Simulation summary

Formula & Space group & Case & Theory & Result \\
\hline
SrMg$_6$Al$_2$ & P4/mmm, tetragonal & biaxial ε$_∥$ = -0.75%, (001) plane & DFT (r2SCAN) & energy relative to the unstrained cell 0.533 meV/atom; mean in-plane stress, positive in tension -0.468 GPa \\
UAgAl & P6$_3$/mmc, hexagonal & - & hybrid DFT (HSE06) & magnetic moment 1.03 μB per atom \\